- CdSiBr6 [R-3]: r2SCAN (remark: without LO-TO splitting) highest zone-center phonon 297 cm⁻¹
- Rb2SrOsO6 [Fm-3m]: SevenNet-l3i5+D3(BJ) (machine-learned potential) (remark: without LO-TO splitting) highest zone-center phonon 785 cm⁻¹
- Ca-La-Ni-Cu compound CaLaNiCu [Amm2], uniaxial strain ∥ [001]: -4.5%, transverse dimensions constant: PET-OMAD-S (machine-learned potential) (remark: doubtful: it relaxed to a cell whose proportions differ from the given one's by over 8%; without LO-TO splitting) highest zone-center phonon 197 cm⁻¹
- Mg3HgO4 [P-6m2]: SevenNet-l3i5 (machine-learned potential) (remark: without LO-TO splitting) highest zone-center phonon 526 cm⁻¹
- Mg2Y [Fd-3m]: HSE06 (remark: without LO-TO splitting) highest zone-center phonon 334 cm⁻¹
- manganese tantalum oxide (MnTa2O6) [C2/m], in the unit cell of MnV2O6: r2SCAN (remark: without LO-TO splitting) highest zone-center phonon 915 cm⁻¹
- HfVSi2O7 [C2]: CHGNet 0.3.0 (machine-learned potential) (remark: without LO-TO splitting) highest zone-center phonon 1019 cm⁻¹
- ordered Mg0.8Zn0.2Se [R3m]: PBEsol (remark: without LO-TO splitting) highest zone-center phonon 328 cm⁻¹